Computed values

## GaAlN₂ (I4̄2d)
DFT (LDA) results
remark: doubtful: it includes the strain energy of another functional's geometry
total energy with respect to the P4̄m2 structure: -1.35 meV/atom

## Mo2OF8 (C2/m)
rVV10 results
remark: doubtful: two programs disagree under rVV10
largest atomic spin magnetic moment: 0.583 Bohr magnetons

## YClBr₂ (C2/m)
r2SCAN+D3(BJ) results
enthalpy of formation: -2.47 eV/atom

## BaAg₂TiF₈ (P2/m), (100) in-plane biaxial strain of +1.5%
B3PW91 results
calculated minimum direct band gap: 4.095 eV

## B2CSe (I-42d)
DFT-r2SCAN results
electron effective mass: 0.34 m_e

## Cs₆Te₂SeS (P3)
DFT-HSE06 results
calculated band-gap energy: 2.53 eV

## NbW2Mo9 (Immm), +1.5% biaxial strain in the (010) plane
PET-OMat-S (machine-learned potential) results
remark: without LO-TO splitting
top zone-centre optical mode: 252 cm-1

## Ta3ZrW2 (P4/mmm), +3% uniaxial strain along [001], other dimensions held
PET-OMAD-S (machine-learned potential) results
energy difference ΔE with respect to the unstrained lattice: 11.35 meV/atom
uniaxial tensile stress (negative in compression): 6.663 GPa